DFT results

compound	system	functional	remark	core-level Hf 4f7/2 binding energy (from the vacuum level of the adsorbate-free surface, calibrated to one measured line) [eV]
α-cristobalite SiO2(101) with 4.9 Q³ silanols/nm²	Hf atom (in C8H21HfN2; bonded to H and 2 N, and to 2 O of the surface) of the adsorbed product of the step O-Hf(NEt2)3* → O-HfH(NEt2)2* + EtN=CHMe (earlier: Hf(NEt2)4 binds at O-H and loses NEt2 as HNEt2), surface concentration Γ = 0.61 nm⁻²	HSE06 ΔSCF on r2SCAN+rVV10 geometries	its lab check passed, but had no case like this; its calibration, in a metal, may not carry over; the product may have lower forms; less sure for a transition metal in a compound	20.85
monoclinic HfO2(-111) fluorinated to 18.3 F atoms/nm²	surface Hf atom (bonded to 3 O and 4 F, and to O of the adsorbate; 2.1 Å below the adsorbate-free surface's top heavy atom) beside intact adsorbed acetic acid, surface concentration Γ = 0.76 nm⁻²	PBEsol ΔSCF on r2SCAN+rVV10 geometries	its lab check passed, but had no case like this; the surface is metastable, as it has a lower form; its calibration, in a metal, may not carry over; a bond of the surface opens; less sure for a transition metal in a compound	24.29